Crystal	Case	Theory	Remark	C_Q(¹⁷O) [MHz]
amorphous InGaZnO<sub>4</sub> generated with a cooling rate of 270 K/ps	O atom (bonded to 2 In and 2 Ga at 1.82 to 2.62 Å), pristine, quenched model 2	HSE06 on r2SCAN geometries	such values missed their lab check; a learned potential made the glass	4.61